DFT results

compound  symmetry  system  functional  remark  result  experiment
FeB-type SiTi  -  under uniaxial strain of +3% in the [001] direction, other dimensions fixed  DFT-PBE  -  lowest optical phonon at the zone centre (negative if imaginary) 156.4 cm⁻¹  -
trigonal Ca2Cl6Pb  P-3m1, No. 164  -  SevenNet-0 (machine-learned potential)  -  lowest optical phonon at the zone centre (negative if imaginary) 37.43 cm⁻¹  -
LaAl7N8  P4/mmm  -  PET-OMat-S (machine-learned potential)  -  lowest optical phonon at the zone centre (negative if imaginary) -528.8 cm⁻¹  -
orthorhombic HfO4Sn  Cmmm, No. 65  under biaxial strain of +1% in the (001) plane  DFT-PBEsol  -  lowest optical phonon at the zone centre (negative if imaginary) 119.9 cm⁻¹; mean electronic relative permittivity 4.537; long-wavelength refractive index (mean over directions) 2.130  -
Au3Ag3Sn2  Pmm2  -  MACE-MPA-0 (machine-learned potential)  -  lowest optical phonon at the zone centre (negative if imaginary) 34.36 cm⁻¹  -
tetragonal ordered Cd0.5Zn0.5S  P-4m2, No. 115  -  DFT-PBEsol  -  lowest optical phonon at the zone centre (negative if imaginary) 61.86 cm⁻¹; mean electronic relative permittivity 6.277  -
cubic CaCsH3  Pm-3m, No. 221  under biaxial strain of +2% in the (111) plane  r2SCAN+D4  -  lowest optical phonon at the zone centre (negative if imaginary) 109.2 cm⁻¹; mean electronic relative permittivity 3.192; long-wavelength refractive index (mean over directions) 1.787; birefringence (extraordinary less ordinary index) 0.000  -
tetragonal O2Ti  P4_2/nmc, No. 137  constrained to the ZrO2 lattice  DFT-PBE  -  lowest optical phonon at the zone centre (negative if imaginary) -177.4 cm⁻¹; mean electronic relative permittivity 8.889; long-wavelength refractive index (mean over directions) 2.981  unstrained O2Ti (phase not stated): refractive index 2.584 (single crystal); unstrained O2Ti (rutile, P42/mnm): electronic permittivity 7 (single crystal, direction not clearly stated)
hcp Al  P6_3/mmc, No. 194  under biaxial strain of -1.6% in the (0001) plane  SevenNet-l3i5 (machine-learned potential)  -  lowest optical phonon at the zone centre (negative if imaginary) 125.5 cm⁻¹  -
tetragonal Se3Te  P4/mmm, No. 123  uniaxial strain ε = +0.8% along [001]  PET-OMAD-S (machine-learned potential)  -  lowest optical phonon at the zone centre (negative if imaginary) 62.64 cm⁻¹  -
GeSi3  P21/m  at 1.5 GPa  PET-OMat-S (machine-learned potential)  -  lowest optical phonon at the zone centre (negative if imaginary) 70.62 cm⁻¹  -
cubic AgCu2Sb  F-43m, No. 216  -  DFT-r2SCAN  -  lowest optical phonon at the zone centre (negative if imaginary) 33.84 cm⁻¹  -
marcasite-type RuSb2  -  under biaxial strain of -2.4% in the (001) plane  DFT-PBE  -  lowest optical phonon at the zone centre (negative if imaginary) 88.15 cm⁻¹  -
EuGe2-type CaSi2  -  -  WC  -  lowest optical phonon at the zone centre (negative if imaginary) 184.9 cm⁻¹  -
tetragonal AlGa2P3  I-4m2, No. 119  -  MACE-MPA-0 (machine-learned potential)  -  lowest optical phonon at the zone centre (negative if imaginary) 91.12 cm⁻¹  -
hexagonal AlW  P-6m2, No. 187  -  EAM (force field)  doubtful: it relaxed to a cell whose proportions differ from the given one's by over 8%  lowest optical phonon at the zone centre (negative if imaginary) 86.45 cm⁻¹  -
monoclinic ordered TiSi0.25Ge0.75  Cm, No. 8  -  MACE-MPA-0 (machine-learned potential)  -  lowest optical phonon at the zone centre (negative if imaginary) 98.81 cm⁻¹  -
HfZrO4  P-4m2  +6.75% shear strain between [001] and [110]  DFT-PBEsol  -  lowest optical phonon at the zone centre (negative if imaginary) 110.7 cm⁻¹; mean electronic relative permittivity 5.327; long-wavelength refractive index (mean over directions) 2.308  -
rhombohedral ordered Mg0.5Zn0.5O  R-3m, No. 166  uniaxial strain ε = -2% along [0001]  DFT-r2SCAN  -  lowest optical phonon at the zone centre (negative if imaginary) 118.8 cm⁻¹; mean electronic relative permittivity 3.747; long-wavelength refractive index (mean over directions) 1.936; birefringence (extraordinary less ordinary index) -0.044  -
MgZn5O6  R3  -  SevenNet-0 (machine-learned potential)  -  lowest optical phonon at the zone centre (negative if imaginary) 101.5 cm⁻¹  -
zinc-blende GaSb  -  under biaxial strain of +2% in the (001) plane  SevenNet-l3i5 (machine-learned potential)  -  lowest optical phonon at the zone centre (negative if imaginary) 170.3 cm⁻¹  -
rhombohedral F4NaY  R-3m, No. 166  -  PET-MAD-S 1.6+D3(BJ) (machine-learned potential)  -  lowest optical phonon at the zone centre (negative if imaginary) 116.5 cm⁻¹  -
half-Heusler ScNiBi  F-43m  -  DFT-PBE  -  lowest optical phonon at the zone centre (negative if imaginary) 170.7 cm⁻¹  -
CsK3Cl4  Pm-3m  -1.6% biaxial strain in the (001) plane  CHGNet 0.3.0 (machine-learned potential)  -  lowest optical phonon at the zone centre (negative if imaginary) 24.88 cm⁻¹  -